According to PET-OMAD-S (machine-learned potential), GaHg2CuS4 (I-4, tetragonal) has a shear modulus (Hill average) of 21.96 GPa, a Young's modulus (Hill average) of 59.58 GPa, an elastic constant C11 of 87.46 GPa, an elastic constant C12 of 61.97 GPa, an elastic constant C13 of 60.71 GPa and an elastic constant C33 of 82.48 GPa.
At the MACE-MPA-0 (machine-learned potential) level, CrVMoWC2 (P4mm, tetragonal) shows a shear modulus (Hill average) of 146.1 GPa, a Young's modulus (Hill average) of 385.9 GPa, an elastic constant C11 of 536.7 GPa, an elastic constant C12 of 337.9 GPa, an elastic constant C13 of 208.8 GPa and an elastic constant C33 of 638.3 GPa.
At the PET-OMat-S (machine-learned potential) level, Cu6Rh3Ag (Pm, monoclinic) shows a shear modulus (Hill average) of 62.43 GPa, a Young's modulus (Hill average) of 165.5 GPa, a highest zone-centre vibration of the computed cell of 263.6 cm⁻¹, an energy of mixing from Rh2Cu3 and Ag2Cu3 in the R-3m structure of 51.88 meV/atom, a Poisson's ratio (Hill average) of 0.326 and a longitudinal speed of sound in a polycrystal of 4.916 km/s.
At the PET-OMAD-S (machine-learned potential) level, MgCa5Te6 (P31m, trigonal) (remark: doubtful) shows a shear modulus (Hill average) of 10.27 GPa, a Young's modulus (Hill average) of 27.75 GPa, a highest zone-centre vibration of the computed cell of 218.4 cm⁻¹ and a Poisson's ratio (Hill average) of 0.351.
According to PET-OMAD-S (machine-learned potential), In4PAsSb2 (P-42m) has a shear modulus (Hill average) of 21.88 GPa, a Young's modulus (Hill average) of 57.02 GPa, an elastic constant C11 of 67.37 GPa, an elastic constant C12 of 39.65 GPa, an elastic constant C13 of 38.28 GPa and an elastic constant C33 of 67.74 GPa.
At the PET-OMat-S (machine-learned potential) level, Zn5SeTe4 (I-4m2, tetragonal) shows a shear modulus (Hill average) of 21.66 GPa, a Young's modulus (Hill average) of 55.91 GPa, an elastic constant C11 of 80.38 GPa, an elastic constant C12 of 19.84 GPa, an elastic constant C13 of 34.44 GPa and an elastic constant C33 of 62.55 GPa.
At the MACE-MPA-0 (machine-learned potential) level, Zr2Hf3Ir (R-3m) shows a shear modulus (Hill average) of 56.76 GPa, a Young's modulus (Hill average) of 148.2 GPa, an elastic constant C11 of 194.0 GPa, an elastic constant C12 of 66.16 GPa, an elastic constant C13 of 101.8 GPa and an elastic constant C33 of 232.6 GPa.
At the MACE-MPA-0 (machine-learned potential) level, Rb6Cl2IBr3 (C2, monoclinic) shows a shear modulus (Hill average) of 6.34 GPa, a Young's modulus (Hill average) of 16.21 GPa, a highest zone-centre vibration of the computed cell of 111.7 cm⁻¹, an energy of mixing from Rb3ClBr2 and Rb3ClI2 in the Immm structure of 2.348 meV/atom, a Poisson's ratio (Hill average) of 0.278 and a longitudinal speed of sound in a polycrystal of 2.572 km/s.
At the SevenNet-l3i5 (machine-learned potential) level, Al4CdSb4Se (R3m, rhombohedral) shows a shear modulus (Hill average) of 16.13 GPa, a Young's modulus (Hill average) of 43.13 GPa, an elastic constant C11 of 67.70 GPa, an elastic constant C12 of 33.82 GPa, an elastic constant C13 of 30.21 GPa and an elastic constant C33 of 73.83 GPa.
According to SevenNet-l3i5 (machine-learned potential), PtIr5 (P4/mmm, tetragonal) has a shear modulus (Hill average) of 99.64 GPa, a Young's modulus (Hill average) of 270.8 GPa, an elastic constant C11 of 480.0 GPa, an elastic constant C12 of 209.4 GPa, an elastic constant C13 of 272.1 GPa and an elastic constant C33 of 416.5 GPa.
At the PET-MAD-S 1.6 (machine-learned potential) level, W5GeSi4 (P4/mmm, tetragonal) shows a shear modulus (Hill average) of 78.82 GPa, a Young's modulus (Hill average) of 212.5 GPa, an elastic constant C11 of 279.8 GPa, an elastic constant C12 of 198.1 GPa, an elastic constant C13 of 215.8 GPa and an elastic constant C33 of 275.5 GPa.
According to DFT-PBEsol, CuHg2ScSe4 (I-4) has a shear modulus (Hill average) of 11.58 GPa, a Young's modulus (Hill average) of 32.57 GPa, an elastic constant C11 of 66.62 GPa, an elastic constant C12 of 54.47 GPa and an elastic constant C13 of 53.03 GPa.
According to PET-OMat-S (machine-learned potential), Mo3CrZrHf (R3m, rhombohedral) has a shear modulus (Hill average) of 57.95 GPa, a Young's modulus (Hill average) of 157.6 GPa, a highest zone-centre vibration of the computed cell of 330.0 cm⁻¹, an energy of mixing from HfZrCr4 and HfZrMo4 in the F-43m structure of 15.76 meV/atom, a Poisson's ratio (Hill average) of 0.359 and a longitudinal speed of sound in a polycrystal of 5.223 km/s.
At the DFT-PBEsol level, Pb5SnTe6 (P-31m, trigonal) shows a shear modulus (Hill average) of 20.29 GPa, a Young's modulus (Hill average) of 52.55 GPa, a highest zone-centre vibration of the computed cell of 108.3 cm⁻¹, an energy of mixing from PbTe and SnTe in the P63/mmc structure of 2.182 meV/atom, a Poisson's ratio (Hill average) of 0.295 and a longitudinal speed of sound in a polycrystal of 2.967 km/s.
At the EAM (force field) level, Ti2TaW5 (C2/m) shows a shear modulus (Hill average) of 108.9 GPa, a Young's modulus (Hill average) of 280.8 GPa, a highest zone-centre vibration of the computed cell of 290.7 cm⁻¹, an energy of mixing from TiW3 and TiTa3 in the Immm structure of -12.31 meV/atom, a Poisson's ratio (Hill average) of 0.289 and a longitudinal speed of sound in a polycrystal of 4.936 km/s.
At the MACE-MPA-0 (machine-learned potential) level, ScLi2RbSb2 (P-3m1, trigonal) shows a shear modulus (Hill average) of 19.16 GPa, a Young's modulus (Hill average) of 45.72 GPa, an elastic constant C11 of 68.64 GPa, an elastic constant C12 of 18.83 GPa, an elastic constant C13 of 7.75 GPa and an elastic constant C33 of 34.25 GPa.
At the SevenNet-0 (machine-learned potential) level, AgLaMgSiGe (C222_1, orthorhombic) shows a shear modulus (Hill average) of 26.22 GPa, a Young's modulus (Hill average) of 70.25 GPa, a highest zone-centre vibration of the computed cell of 334.7 cm⁻¹, an energy of mixing from MgLaAgSi2 and MgLaAgGe2 in the I-4m2 structure of 7.759 meV/atom, a Poisson's ratio (Hill average) of 0.340 and a longitudinal speed of sound in a polycrystal of 4.292 km/s.
According to PET-OMat-S (machine-learned potential), RuNb4 (R-3m, rhombohedral) has a shear modulus (Hill average) of 62.89 GPa, a Young's modulus (Hill average) of 170.4 GPa, an elastic constant C11 of 273.1 GPa, an elastic constant C12 of 148.2 GPa, an elastic constant C13 of 163.9 GPa and an elastic constant C33 of 260.7 GPa.
At the DFT-PBEsol level, Al2SSe2 (Cc, monoclinic) shows a shear modulus (Hill average) of 21.76 GPa, a Young's modulus (Hill average) of 53.00 GPa, a Poisson's ratio (Hill average) of 0.218, a longitudinal speed of sound in a polycrystal of 4.193 km/s and a transverse speed of sound in a polycrystal of 2.518 km/s.
According to PET-OMat-S (machine-learned potential), AlGa3In4P8 (P-4m2, tetragonal) has a shear modulus (Hill average) of 37.38 GPa, a Young's modulus (Hill average) of 94.81 GPa, an elastic constant C11 of 125.2 GPa, an elastic constant C12 of 28.23 GPa, an elastic constant C13 of 50.80 GPa and an elastic constant C33 of 103.2 GPa.
At the MACE-MPA-0 (machine-learned potential) level, CuAuZr4 (Cmmm, orthorhombic) shows a shear modulus (Hill average) of 40.33 GPa, a Young's modulus (Hill average) of 108.6 GPa, a Poisson's ratio (Hill average) of 0.347, a longitudinal speed of sound in a polycrystal of 4.504 km/s, a transverse speed of sound in a polycrystal of 2.182 km/s and an elastic Debye temperature of 267.1 K.
According to rVV10, Br4ICl3 (Imm2, orthorhombic) has a shear modulus (Hill average) of 6.28 GPa, a Young's modulus (Hill average) of 16.49 GPa, a highest zone-centre vibration of the computed cell of 252.0 cm⁻¹, an energy of mixing from BrCl and BrI in the Cmcm structure of -16.16 meV/atom and a Poisson's ratio (Hill average) of 0.313.
At the PET-MAD-S 1.6 (machine-learned potential) level, RhLaAsF (P4/nmm, tetragonal) shows a shear modulus (Hill average) of 42.46 GPa, a Young's modulus (Hill average) of 111.8 GPa, an elastic constant C11 of 167.8 GPa, an elastic constant C12 of 60.24 GPa, an elastic constant C13 of 87.49 GPa and an elastic constant C33 of 114.0 GPa.
According to SevenNet-l3i5 (machine-learned potential), MgV2Te4 (C2/m) has a shear modulus (Hill average) of 19.04 GPa, a Young's modulus (Hill average) of 49.11 GPa, a Poisson's ratio (Hill average) of 0.289, a longitudinal speed of sound in a polycrystal of 3.304 km/s, a transverse speed of sound in a polycrystal of 1.799 km/s and an elastic Debye temperature of 202.5 K.